DFT results

Crystal; System; Method; Remark; Result
amorphous Al2O3 with 7.2×10¹⁴ OH/cm²; "reaction O-H* + MoO2Cl2 → O-MoO2Cl* + HCl at a full inhibitor layer of CF3C2H4SH (bound by CF3C2H4SH + OH* → C3H4SF3* + H2O; 2.7 per nm²), supercell area of 1.11 nm²"; rev-vdW-DF2//r²SCAN+rVV10; "not checked against measurements; one patch of a glass that a learned potential made; the slab has a lower form"; reaction energy (from the separated reactants to the adsorbed products) 0.05 eV
reaction TaCp(CO)* → Ta(CO)* + (Cp)* on N-terminated ε-TaN(10-11); -; rev-vdW-DF2; this method puts whole depositions too far uphill; reaction energy (each species adsorbed separately) 1.29 eV
TiN (100), bare; "reaction [C2H3O2]* + Mo(C6H6)2 → [C2H3O2]Mo(C6H6)* + C6H6 at a full inhibitor layer of acetic acid (bound by AcOH → C2H3O2* + ½ H2; 5.6 per nm²), supercell area of 1.78 nm²"; r²SCAN+rVV10; "not checked against measurements; a structure isn't fully relaxed"; "reaction energy (from the separated reactants to the adsorbed products) 1.41 eV; reaction energy (from the separated reactants to the separated products) 1.92 eV"
a-SiO_x with x = 1.5 (simulation cell: Si44O66); reaction Si-Si + H2O → Si-OH + H-Si of one molecule with one Si-Si bond, lowest value found among bonds of this type; PBE0-D3(BJ) on r²SCAN+rVV10 geometries; "the same calculation in r2SCAN+rVV10 missed its lab check on reaction energies; the glass is a bond-switching model"; reaction energy (from the free gas and the empty glass, negative if favourable) -1.29 eV